formula  space group  system  method  result  experiment
NbTi  Fd$\bar{3}$m  -  MACE-MPA-0 (machine-learned potential)  softest optical mode frequency at q = 0 (negative if unstable) 113.3 cm-1  -
Cd$_4$HgSe$_6$Zn  P3m1  -  Stillinger-Weber (force field)  softest optical mode frequency at q = 0 (negative if unstable) 28.67 cm-1  -
Mg$_2$NSc$_6$  Fm$\bar{3}$m  -  GGA-PBEsol  softest optical mode frequency at q = 0 (negative if unstable) 62.08 cm-1  -
Al$_3$NP$_2$  P3m1  -  PET-OMat-S+D3(BJ) (machine-learned potential)  softest optical mode frequency at q = 0 (negative if unstable) 84.21 cm-1  -
BaCaOSe  P63mc  -  LC-ωPBE  softest optical mode frequency at q = 0 (negative if unstable) 51.01 cm-1  -
BaFNaS  P4/nmm  -  GGA-PBEsol  softest optical mode frequency at q = 0 (negative if unstable) 70.43 cm-1; average high-frequency dielectric constant 3.823; isotropically averaged refractive index n(λ → ∞) 1.955; double refraction (n$_e$ − n$_o$) -0.082  -
Si  Pbam  -  r²SCAN  softest optical mode frequency at q = 0 (negative if unstable) 97.97 cm-1; directionally averaged lattice thermal conductivity κ$_L$ at room temperature 64.12 W m-1 K-1; average lattice thermal conductivity of the isotopically pure crystal at room temperature 66.51 W m-1 K-1  Si (diamond cubic, Fd-3m): thermal conductivity = 150 W/(m K) (300 K)
ordered GeS$_{0.5}$Se$_{1.5}$  Cm  (001) biaxial strain, ε = -3.6%  SevenNet-l3i5+D3(BJ) (machine-learned potential)  softest optical mode frequency at q = 0 (negative if unstable) 53.70 cm-1  -
BaSrAuSb  F-43m  -  LDA  softest optical mode frequency at q = 0 (negative if unstable) 56.54 cm-1  -
Ge4RuP4  P1  -1.5% biaxial strain in the (001) plane  r²SCAN  softest optical mode frequency at q = 0 (negative if unstable) 141.0 cm-1  -
YScF6  Fm-3m  -  GGA-PBEsol  softest optical mode frequency at q = 0 (negative if unstable) 28.71 cm-1; average high-frequency dielectric constant 2.106; isotropically averaged refractive index n(λ → ∞) 1.451; double refraction (n$_e$ − n$_o$) 0.000  -
ordered Cd$_{0.5}$Mg$_{0.5}$S  Pmn2$_1$  +1.2% uniaxial strain parallel to [001]  GGA-PBEsol  softest optical mode frequency at q = 0 (negative if unstable) 49.07 cm-1; average high-frequency dielectric constant 5.061; isotropically averaged refractive index n(λ → ∞) 2.250  -